First-principles data

Q: What does PBE0-D3(BJ)//ωB97X-D3(BJ) give for electron-impact cracking of Cr(C₂H₄)(CO)₄ gas to Cr(C₂H₄)(CO)₃⁺ + CO + 2e⁻ (remark: not checked against measurements; a ground state's spin is unsure)?
A: The 0 K thermochemical threshold energy is 8.23 eV.

Q: What does PBE0-D3(BJ)//ωB97X-D3(BJ) give for the gas-phase ion-pair formation e⁻ + SbCl2(NEtMe) → SbCl2⁻ + NEtMe⁺ (rearranged) + e⁻ (remark: not checked against measurements; a ground state's spin is unsure)?
A: The 0 K thermochemical threshold energy is 5.76 eV.

Q: What does r2SCAN-D4//ωB97X-D3(BJ) give for the gas-phase dissociative ionization e⁻ + AsMe2(NiPr2) → AsMe(NiPr2)⁺ + CH3 + 2 e⁻ (remark: not checked against measurements)?
A: The 0 K thermochemical threshold energy is 8.44 eV.

Task: estimate the r2SCAN-D4//ωB97X-D3(BJ) result for the gas-phase dissociative ionization e⁻ + WCl5(NMe3) → WCl5 + NMe3⁺ + 2 e⁻ (remark: not checked against measurements).
Answer: 0 K thermochemical threshold energy 8.46 eV

Q: What does ωB97M-V//ωB97X-D3(BJ) give for the gas-phase dissociative electron attachment e⁻ + Co(EtCp)F → Co(EtCp) + F⁻ (remark: not checked against measurements)?
A: The 0 K thermochemical threshold energy is 2.07 eV.

Q: What does CCSD(T)//ωB97X-D3(BJ) give for the gas-phase dissociative electron attachment e⁻ + GeMe3(OSiH3) → GeMe3⁻ + SiH3O (remark: not checked against measurements)?
A: The 0 K thermochemical threshold energy is 3.70 eV.

Q: What does CCSD(T)//ωB97X-D3(BJ) give for the gas-phase dissociative ionization e⁻ + SeCl(OSiMe3) → Se(OSiMe3)⁺ + Cl + 2 e⁻ (remark: not checked against measurements)?
A: The 0 K thermochemical threshold energy is 10.71 eV.

Q: What does ωB97M-V//ωB97X-D3(BJ) give for the electron-induced cleavage of a free Fe(CO)₄(N₂) molecule into neutral Fe(CO)₄, the N₂⁺ fragment ion and 2 outgoing electrons (remark: the double hybrid and the other functionals disagree; a ground state's spin is unsure)?
A: The 0 K thermochemical threshold energy is 16.32 eV.

Task: estimate the B2GP-PLYP-D3(BJ)//ωB97X-D3(BJ) result for the gas-phase dissociative electron attachment e⁻ + TiPh(OMe)3 → Ti(OMe)3 + Ph⁻ (remark: not checked against measurements).
Answer: 0 K thermochemical threshold energy 1.99 eV

Q: What does PBE0-D3(BJ)//ωB97X-D3(BJ) give for the gas-phase dissociative ionization e⁻ + SiF3(SMe) → SiF3 + SMe⁺ (rearranged) + 2 e⁻ (remark: not checked against measurements)?
A: The 0 K thermochemical threshold energy is 11.88 eV.

Q: What does CCSD(T)//ωB97X-D3(BJ) give for the gas-phase dissociative electron attachment e⁻ + YCl3(NHMe2) → YCl3⁻ + HNMe2 (remark: not checked against measurements)?
A: The 0 K thermochemical threshold energy is 0.21 eV.

Q: What does PBE0-D3(BJ)//ωB97X-D3(BJ) give for the gas-phase ion-pair formation e⁻ + MnCp(CO)(CNMe) → MnCp(CNMe)⁻ + CO⁺ + e⁻ (CNMe: methyl isocyanide) (remark: not checked against measurements; a ground state's spin is unsure)?
A: The 0 K thermochemical threshold energy is 14.69 eV.